At the DFT code (LDA, charged gate) level, H|Ge2|CH3 at −2.5% strain with 22×10¹² electrons per cm² shows a Stark shift of the band gap of -14 meV, a gate electrode voltage of 2.93 V and a capacitance equivalent thickness of 1.75 nm.

At the r2SCAN meta-GGA level, H|Ge1Si2|CN at +2.72% strain with 11.5×10¹² electrons per cm² shows a Stark shift of the band gap of 42 meV, a gate electrode voltage of 1.66 V and a capacitance equivalent thickness of 1.75 nm.

According to our DFT code (LDA, charged gate), CN|Si4|CN at −0.48% strain with 25×10¹² holes per cm² has a Stark shift of the band gap of -34 meV, a gate electrode voltage of -6.60 V and a capacitance equivalent thickness of 1.72 nm.

According to VASP (PBE, rigid bands), H/Ge1Si1/Cl (ε = +1%, p2D = 1.65×10¹³ cm⁻²) has a Stark shift of the band gap of 11 meV.

According to our DFT code (LDA, rigid bands), Cl|Ge4Si2|Br at −3% strain with 12×10¹² electrons per cm² has a Stark shift of the band gap of 175 meV and a capacitance equivalent thickness of 1.63 nm.

According to our DFT code (LDA, charged gate), Br/Ge3Si2/H with an electron concentration of 1.2×10¹³ cm⁻² has a Stark shift of the band gap of 167 meV and a capacitance equivalent thickness of 1.61 nm.